First-principles data

SnNi2Tb2 (space group P4/mbm), (2 1 1)-oriented surface, spin-restricted by r2SCAN meta-GGA → surface energy 1.2 J/m²
Cr2NiO4 (space group Imma) by r²SCAN+U (remark: the magnetic order is undecided) → net magnetic moment 0.0 μB per atom [measured: Cr2NiO4 (phase not stated): saturation moment per atom 0.043 μB (4.2 K, at 7400 Oe, saturation magnetisation)]